Compound  Space group  Case  Theory  Calculated E_gap [eV]
H4MgSr  Cmc21  at 4 GPa  mBJ  4.3